PBEsol on rescaled r2SCAN geometries gives a free-standing (100) nanofilm (thickness 0.66 nm) of cubic cobalt silicide CoSi [P2$_{1}$3, no. 198] (thickness 12 atomic layers, each face terminated by Co and Si and cut 0.87 Å above the subsurface Co/Si layer, ordered H adatoms on the top face only, areal density 5.2 nm⁻²) a largest local magnetic moment on any atom of 0.53 μ_B, a lowest signed atom-resolved magnetic moment (positive along the largest moment) of -0.10 μ_B and a sum of local magnetic moments per 13-atom cell of 0.23 μ_B. r²SCAN predicts that a free-standing (110) nanofilm (thickness 1.05 nm) of cubic Ru-Al compound RuAl [Pm$\bar{3}$m, no. 221] (5 layers of atoms, upper face decorated with ordered chlorine adatoms at an areal density of 7.9 nm⁻²) (remark: magnetic here, unlike the bulk, perhaps spuriously; functionals differ widely on its moments) has a largest local magnetic moment on any atom of 0.48 μ_B, a lowest signed atom-resolved magnetic moment (positive along the largest moment) of -0.02 μ_B and a sum of local magnetic moments per 11-atom cell of 0.93 μ_B.